amorphous SiO2 with a surface concentration of 1.4 free –OH sites/nm², etch step (*O)2Si(OH)2 + H2O(g) → (*O)Si(OH)3 + *OH (H2O breaking the Si-O back bond; once the site has reacted with 1 H2O), initial d(Si-O) = 1.61, 1.63, 1.63, 1.64 Å at the reacting Si, 1.61 Å bond broken, cell area 1.45 nm²
functional: HSE06-D3(BJ)//r²SCAN+rVV10 with a ωB97M-V cluster correction
remark: r2SCAN+rVV10 missed its lab check on barriers; one patch of a glass that a learned potential made; one site of one small amorphous model; the surface is metastable, as it has a lower form
activation energy from the adsorbed state: 1.67 eV
transition state energy ETS referenced to the free reactants: 0.98 eV
reverse activation energy: 1.37 eV

Ge(100)-(2×1) with each dimer carrying SH on one atom and H on the other, SH always on the same side of the row, reaction S-H* + AlMe3 → S-AlMe2* + CH4 (first ligand exchange), 1.28 nm² surface cell
functional: r²SCAN+rVV10
remark: this method missed its lab check on barriers
activation energy from the adsorbed state: 0.54 eV
relative energy of the transition state (zero = separated reactants): -0.29 eV
activation energy of the reverse reaction starting from the adsorbed products: 1.96 eV
maximum uphill energy along the full pathway through desorption, from any state to any later one: 0.54 eV

otherwise H-covered Si(111), reaction Si3H8(g) → SiH(SiH3)2* + H* (dissociative adsorption) at two neighbouring top atoms (bare Si and bare Si), 1.15 nm² cell
functional: r²SCAN+rVV10
remark: this method missed its lab check on barriers; a lower path may exist
activation energy from the adsorbed state: 0.12 eV
relative energy of the transition state (zero = separated reactants): -0.27 eV
reverse activation energy: 2.43 eV
overall reaction barrier, maximum energy rise from any state to a subsequent state: 0.12 eV